## F on O's site in amorphous Ga-Zn oxide (Ga:Zn = 1:2)
HSE06 hybrid DFT results
remark: a learned potential made the glass; not checked against measurements; a lower hop is often missed; one hop doesn't show how mobile it is; the sites that gave a value needn't be typical
site-to-site standard deviation of the lowest single-hop migration barrier of F in charge state +1: 0.43 eV

## amorphous Ga-Zn oxide (Ga:Zn = 1:1), 11 O atoms (those within 4 Å of the defect) at interstitial H (charge -1; as H on metal; nearest metals Ga at 1.5 Å, Zn at 2.1 Å, Ga at 2.7 Å, Zn at 2.9 Å and Ga at 3.1 Å)
r2SCAN meta-GGA results
remark: not checked against measurements; a learned potential made the glass; usually not the lowest form at this charge; without the cell's charged background, about 0.2 eV higher per unit of positive charge
initial-state contribution to the mean oxygen 1s binding-energy shift from the same atoms in the absence of the defect: -0.27 eV

## wurtzite GaN (#186), Mg_{Ga}-Zn_{Ga}, most stable geometry for each charge state
HSE06 hybrid DFT results
remark: not checked against measurements
relaxation volume of the defect with charge 0: 5.0 Å³
biaxial strain coefficient of the formation energy, (001) plane, tensile strain positive, charge state q = 0: -103 meV/%
strain derivative of the defect formation energy for uniaxial stress along [100] (tensile strain positive), charge state 0, minimum over defect orientations: -48 meV/%
dE_f/dε for uniaxial stress ∥ [100] (ε > 0 in tension, q = 0, max. over orientations): -8 meV/%

## amorphous 1:3:6 indium-gallium-zinc oxide, Zn atom (bonded to 2 O and 1 H; to 3 O without the defect; 1.45 Å from the defect) at an O vacancy holding one H (charge -1; as H on metal; the missing O was bonded to 1 Ga and 3 Zn; nearest metals Zn at 1.5 Å, Ga at 1.7 Å, Zn at 2.0 Å, Zn at 2.3 Å and Ga at 3.4 Å)
HSE06 on r2SCAN geometries results
remark: such values missed their lab check; a learned potential made the glass; metals trap two of the electrons, and in HSE06 such forms are almost never as stable as charge +1
⁶⁷Zn quadrupole coupling constant (C_Q): -11.6 MHz

## cubic Sc2O3 (#206), Pd_{Sc}, 8a site, CN = 6 (O), d_avg = 2.12 Å
r2SCAN with HSE06 band edges results
remark: less sure for a partly filled d or f shell; the host's gap may be too narrow
(+/0) charge transition level above the VBM: 2.51 eV
(+/0) charge transition level below the CBM: 3.18 eV
(0/-) charge transition level above the VBM: 2.83 eV
(0/-) charge transition level below the CBM: 2.87 eV

## gaseous Nb(SiMe3)F4, name: tetrafluoro(trimethylsilyl)niobium
G0W0@ωB97X-D3(BJ)//ωB97X-D3(BJ) results
remark: not checked against measurements
electron binding energy of occupied level 1, numbered downward from the highest with degenerate levels taken together: 9.4 eV
electron binding energy of occupied level 2, numbered downward from the highest with degenerate levels taken together: 11.4 eV
electron binding energy of occupied level 3, numbered downward from the highest with degenerate levels taken together: 13.9 eV
electron binding energy of occupied level 4, numbered downward from the highest with degenerate levels taken together: 14.1 eV
electron binding energy of occupied level 5, numbered downward from the highest with degenerate levels taken together: 14.4 eV
electron binding energy of occupied level 6, numbered downward from the highest with degenerate levels taken together: 14.4 eV

## InAlP2(P-4m2):Se_P 6.25%, 1.4×10²¹ cm⁻³, ordered-alloy model without spin-orbit coupling, periodic arrangement of neutral dopant atoms, undoped bulk r2SCAN cell dimensions
HSE06 on r2SCAN geometries results
remark: this method missed its lab check; the sampled k-points may miss some valleys
electron optical effective mass (undoped host, same electron concentration, jellium background): 0.430 m_e
unscreened plasma frequency of the undoped host with the same number of electrons in a jellium background: 2.09 eV

## bare amorphous Al2O3, surface Al atom (bonded to 4 O, and to N of the adsorbate; 1.2 Å below the adsorbate-free surface's top heavy atom) beside intact adsorbed pyridine, coverage 0.90 per nm²
PBEsol ΔSCF on r2SCAN+rVV10 geometries results
remark: one small patch, and a learned potential made the glass; a bond of the surface opens
EB(Al 2p3/2) − EB(substrate Al 2p3/2): 0.36 eV

## bare Mo(110), S atom (bonded to 4 Mo of the surface) of reacted SO2 (split into 2 × O (on Mo) and S (on Mo)), coverage 0.89 per nm²
PBEsol ΔSCF on r2SCAN+rVV10 geometries results
remark: not checked against measurements; other products may be lower
XPS chemical shift of S 2p3/2 vs. S bonded to 2 O in SO2(g) (adsorbate-free surface work function added): -8.07 eV

## CF2 adsorbed on a bare IrO2(110) slab, undissociated, 0.83 molecules/nm²
vdW-DF2 results
remark: the same calculation in r2SCAN+rVV10 missed its lab check; the thin slab distorts; at best metastable, as a reacted form is lower in r2SCAN+rVV10
adsorption energy (negative if bound): -2.68 eV

## *NH3 + *O → *NH2 + *OH on the mixed Si/Ti-terminated Ti5Si3(0001) surface
r2SCAN+rVV10//rev-vdW-DF2 results
remark: the same calculation in rev-vdW-DF2 missed its lab check; run without spin, with rev-vdW-DF2's change with spin added; the program warned about an electronic state; an adsorbed atom has sunk below the surface
activation energy relative to the separately adsorbed reactants: 1.95 eV

## polar orthorhombic (Pca21) ZrO2 with Sc on 12.5% of the cation sites and compensating vacancies on 3.12% of the O sites, polar-phase (001) in-plane lattice, ε∥ = 0%, this phase in its lowest-energy epitaxial orientation, single quasirandom Zr28Sc4O62 supercell
r2SCAN+rVV10 results
remark: not checked against measurements
minimum pseudocubic lattice parameter: 5.064 Å
intermediate axis length of the pseudocubic unit cell: 5.103 Å
longest pseudocubic axis: 5.232 Å

## the reaction Hf(NH3)F2* → Hf(NH3)F* + F* on Hf/N-terminated HfN(100)
harmonic transition-state theory on rev-vdW-DF2 results
remark: this method missed its lab check on barriers
log10 kf(200 °C) in s⁻¹: -2.2
log10 kf(300 °C) in s⁻¹: 0.2
log10 kf(400 °C) in s⁻¹: 1.8
log10 kb (s⁻¹ per site, unit coverages) at 300 °C: 8.4

## amorphous 10:1:1 indium-gallium-zinc oxide, O atom (bonded to 4 In; 3.54 Å from the defect) at an O vacancy holding two H (charge +2; as one H on metal and a hydroxyl; the missing O was bonded to 2 In and 1 Ga; nearest metals Ga at 1.8 Å, In at 2.0 Å, In at 2.3 Å, In at 3.2 Å and In at 3.5 Å)
r2SCAN meta-GGA results
remark: not checked against measurements; a learned potential made the glass; without the cell's charged background, about 0.2 eV higher per unit of positive charge; with the core hole its sign may differ
initial-state O 1s core-level binding energy shift relative to the O average in the defect-free film: 0.30 eV
O 1s binding energy shift without final-state effects, relative to the same atom in the absence of the defect: 0.08 eV

## periodic anatase TiO2/SiO2 (100) heterostructure, 3 and 1 cation planes in turn, stress-free, space group Pmma, the ideal anatase cell's axes
PBEsol on r2SCAN+rVV10 geometries results
remark: not checked against measurements
site-averaged aa component of the O Born effective charge tensor: -2.82 e
mean Born effective charge Z*bb of O: -2.96 e
mean cc component of the Born effective charge tensor of O: -2.55 e

## BaZrO3 perovskite containing 1 zirconium vacancy and 2 oxygen vacancies per 8 formula units, most favorable arrangement found, cell and ions relaxed, space group Pm, pseudo-cubic axes with a ≤ b ≤ c, monodomain fixed-strain response at 0 K
r2SCAN+rVV10 with PBEsol's Born charges and ε∞ results
remark: this method missed its lab check; the cell is polar, so this may be a frozen ferroelectric's response
lowest principal static dielectric constant: 32.9
intermediate principal component of the diagonalized static dielectric tensor: 38.2
largest principal static dielectric constant: 49.7